According to r2SCAN, Ca₅Pt₂In (I4/mcm) has an ε1 at 633 nm of -6.1 and an absorptive part ε2 of the complex permittivity for 633 nm light of 14.